[r²SCAN] InGaZnO4 quenched into the amorphous state at 3 K ps⁻¹, Zn atom (bonded to 4 O; 3.90 Å from the defect) at an O vacancy (charge 0; the missing O was bonded to 1 In, 1 Ga and 2 Zn; nearest metals In at 1.5 Å, Ga at 1.8 Å, Zn at 2.2 Å, Zn at 2.7 Å and Ga at 3.5 Å) (remark: not checked against measurements; a learned potential made the glass; includes a lasting rearrangement of the glass; with the core hole its sign may differ): Zn 1s binding energy shift without final-state effects, relative to the Zn average in the defect-free film = 0.17 eV, Zn 1s binding energy shift in the initial-state approximation, relative to the same atom without the defect = 0.01 eV